Calculated properties

[r2SCAN] K2VS2F (P-3m1, no. 164): net spin moment = 0.33 Bohr magnetons per atom
[r²SCAN+rVV10] NiH3IO6·6H2O (Pc, no. 7): net spin moment = 0.07 Bohr magnetons per atom
[r²SCAN+rVV10] NpSbBr6 (C2, no. 5): net spin moment = 0.00 Bohr magnetons per atom
[r²SCAN+rVV10] MnSbS2Cl (Pnma, no. 62): net spin moment = 0.00 Bohr magnetons per atom